Within r²SCAN, SrCa3Ge2O8 [#6] (with the lattice vectors of SrCa3Sn2O8) is found to have a calculated bandgap energy of 2.76 eV.
AlInW2O8 [#164] was studied in HSE, where its calculated bandgap energy equals 5.41 eV.
Within DFT-LDA, La3NOS2 [#12] (strained +0.75% in shear between [100] and [010]) is found to have a calculated bandgap energy of 1.85 eV.
ScPdNi4 [#216] was studied in SCAN+rVV10, where its calculated bandgap energy equals 0.00 eV.